Simulation summary

We ran DFT-HSE06 on Sn₅GeSi₃C in Cm (0.5 GPa) and found that its average DOS within approximately ±0.2 eV of the Fermi level is 0.027 states/eV per atom.

We ran DFT-r2SCAN on Ga₂Al₂NSb₃ in R3m and found that its formation energy from the elements is -0.01 eV atom⁻¹.

We ran SevenNet-l3i5+D3(BJ) (machine-learned potential) on CaMg5Se6 in C2/m (+1% biaxial strain in the (100) plane) and found that its strain energy per atom is 1.514 meV atom⁻¹ and its average in-plane stress (σxx + σyy)/2 (tensile > 0) is 1.141 GPa.

We ran BLYP on CrMo₂Co₆Zn₃ in Cmmm and found that its average DOS within approximately ±0.4 eV of the Fermi level is 0.916 states/eV per atom.

We ran DFT-HSE06 on AuGeAs in R3m and found that its computed minimum vertical band gap is 1.972 eV.

We ran DFT-PBEsol on AlY₂Sc in P4/mmm and found that its B0 is 55 GPa.

When BaAlGaB2O7 in R3 (-1.2% uniaxial strain along [11-20]) is calculated with PET-OMat-S (machine-learned potential), the strain energy per atom is 0.696 meV atom⁻¹ and the applied uniaxial stress (σ > 0 for tension) is -1.305 GPa.

We ran DFT (LDA) on Cd₃Ga₃Sb₃SeS₂ in Cm and found that its computed Eg is 0.00 eV.

When Sc₂HfCdC in P4/mmm is calculated with DFT-PBEsol, the lowest optical phonon frequency at Γ (imaginary shown as negative) is 103.7 cm⁻¹.

We ran B3LYP on Mg₃Cd₂HgSe₆ in P3m1 (using the Mg₃Cd₂HgS₆ cell parameters) and found that its computed minimum vertical band gap is 2.196 eV.

We ran DFT-PBEsol on RbMg₄Sb₃ in P4/mmm (2 GPa) and found that its average volume per atom is 28.3 Å³/atom.

When Si3P4 in Fd-3m is calculated with DFT-r2SCAN (remark: doubtful), the average DOS within approximately ±0.4 eV of the Fermi level is 0.314 states/eV per atom.

We ran DFT-HSE06 on Co2P2SeS in P21 (remark: doubtful) and found that its directionally averaged hole effective mass (harmonic mean) is 0.321 mₑ.

We ran rVV10 on Hf₃Se₄Te₂ in C2/m (-3% isotropic strain within the (100) plane) (remark: without LO-TO splitting) and found that its highest optical phonon frequency at Γ is 205 cm⁻¹.

When SrZn₂O₃ in Immm is calculated with DFT-PBEsol, the electron effective mass is 0.27 mₑ.

When MgAl₃ in Pm-3m (using the MgGa₃ cell parameters) is calculated with DFT-HSE06, the computed Eg is 0.00 eV.

When NbVRh2Pt2Zn2 in C222 is calculated with DFT-r2SCAN (remark: without LO-TO splitting), the highest optical phonon frequency at Γ is 260 cm⁻¹.

We ran DFT-r2SCAN on HfMoGe in Pnma ((010) in-plane biaxial strain of +1%, no out-of-plane cell relaxation) (remark: without LO-TO splitting) and found that its highest optical phonon frequency at Γ is 298 cm⁻¹.

We ran DFT-r2SCAN on KRhSe₂ in P-3m1 and found that its computed minimum vertical band gap is 1.292 eV.

We ran PET-OMat-S (machine-learned potential) on In₄BAs₄Sb in R3m and found that its lowest optical phonon frequency at Γ (imaginary shown as negative) is 22.60 cm⁻¹.

We ran vdW-DF-cx on AuGaTe2 in P1 and found that its average DOS within approximately ±0.2 eV of the Fermi level is 0.204 states/eV per atom and its mean carrier speed at the Fermi energy is 3.134 10⁵ m/s.

When Ta₃TiRh₂ in P4mm is calculated with DFT (LDA), the average volume per atom is 15.7 Å³/atom.

We ran HISS+SOC on WOF3 in Cmcm (+2.4% biaxial strain in the (100) plane) and found that its computed Eg is 0.00 eV.

We ran DFT-r2SCAN on Cs₂K₂H₃Br in Pmmm and found that its ⟨ε∞⟩ is 2.610 and its directionally averaged long-wavelength refractive index is 1.615.